DFT results

Formula	Symmetry	System	Method	Remark	Result
clean (110) facet of Mo	-	reaction MoCl5 → MoCl4* + Cl* at a full inhibitor layer of acetone (bound by acetone → C3H5O* + ½ H2; 4.6 per nm²), less one molecule per cell,, surface cell area 1.54 nm²	rev-vdW-DF2//r2SCAN+rVV10	not checked against measurements; other bonds change too; the inhibitors move aside, over an unknown barrier	reaction energy to the adsorbed products, relative to the separated reactants -3.73 eV
zinc-blende gallium monoarsenide	No. 216	Re-on-Ga substitution (Re(Ga)), μ_tot(q = +1) = 1 μB, μ_tot(q = 0) = 0 μB	r²SCAN	-	configuration coordinate displacement ΔQ for the +1/0 transition 0.96 amu^½ Å; maximum atomic displacement between charge states +1 and 0 0.04 angstrom
the gas-phase ion-pair formation e⁻ + Nb(vinyl)F4 → NbF4⁻ + C2H3⁺ + e⁻	-	-	B2GP-PLYP-D3(BJ)//ωB97X-D3(BJ)	not checked against measurements	thermochemical threshold Eth(0 K) 9.78 eV
molybdenum hemicarbide	No. 60	vacancy-assisted Ru migration, Mo-site substitution plus Mo vacancy, a < c < b cell convention, element-rich limits at the elemental phases or spontaneous vacancy onset, ignoring other compounds	r²SCAN	this method missed its lab check; a lower path may be missing; diffusion in real samples may be far faster	Q with thermal equilibrium vacancies (Mo-rich limit) 4.84 eV; Q with thermal equilibrium vacancies (C-rich limit) 4.59 eV